First-principles data

| formula | case | method | remark | result |
|---|---|---|---|---|
| surface-fluorinated bixbyite Y$_2$O$_3$(111) (3.1 F_br/nm²) | Mo atom (in ClMoO2; bonded to 2 O and Cl, and to O of the surface) of reacted MoO2Cl2 (split into ClMoO2 (on O and Y) and Cl (on Y)), adsorbed at an areal density of 0.52/nm² | HSE06 ΔSCF on r2SCAN+rVV10 geometries | not checked against measurements; other products may be lower; less sure, as electrons probably drifted into a level that the hole pulls down; less sure for a transition metal in a compound | Mo 3d5/2 BE shift relative to gas-phase MoO$_2$Cl$_2$ (Mo bonded to 2 O and 2 Cl) -2.01 eV |
| F/a-SiO$_2$ at 4.1 F atoms nm⁻² | Mo atom (in C8H24MoN4; bonded to 4 N, and to 2 O of the surface) of reacted Mo(NMe2)4 (inserted into a surface Si-O bond), adsorbed at an areal density of 0.69/nm² | r2SCAN ΔSCF on r2SCAN+rVV10 geometries | not checked against measurements; one small patch, and a learned potential made the glass; the surface is metastable, as it has a lower form; other products may be lower; less sure for a transition metal in a compound | core-level Mo 3d5/2 binding-energy shift (relative to Mo bonded to 4 N in gaseous Mo(NMe2)4) 0.63 eV; initial-state part of the Mo 3d5/2 shift (relative to Mo bonded to 4 N in gaseous Mo(NMe2)4) 1.37 eV; final-state (screening) part of the Mo 3d5/2 shift (relative to Mo bonded to 4 N in gaseous Mo(NMe2)4) -0.74 eV |